[Fe(CH3N5)2(OH)2(H2O)2]+ in water, distorted octahedral, sextet, ligand bound by 2 ring N, protonated at ring N ×2; ligand, in any protonation state: 5-aminotetrazolate; B3LYP-D4/C-PCM with no outer waters; shortest bond length from Fe to the ligand's ring N: 2.149 Å; longest bond length from Fe to the ligand's ring N: 2.210 Å; minimum Fe–OH bond distance: 1.876 Å; largest Fe–O(hydroxido) bond distance: 1.905 Å; shortest Fe–OH2 bond length: 2.186 Å; longest Fe–water bond distance: 2.223 Å
aqueous [Fe(C3H4N2)2(H2O)4]³⁺, octahedral, sextet, ligand bound by 2 ring N, protonated at ring N ×2; ligand, in any protonation state: pyrazole; B3LYP-D4/C-PCM with no outer waters; shortest bond length from Fe to the ligand's ring N: 2.031 Å; longest bond length from Fe to the ligand's ring N: 2.041 Å; shortest Fe–OH2 bond length: 2.051 Å; longest Fe–water bond distance: 2.104 Å